Simulation summary

According to r2SCAN+rVV10, Be3Ge2SiAs6 (I-42d) has a bulk modulus B of 81 GPa.